Computed values

Calculations on Nb6O3SiC2 (space group C2) with r²SCAN yield an excess enthalpy over a mechanical mixture of Imm2 Nb₂OC and Imm2 Nb₂OSi of 136.5 meV/atom.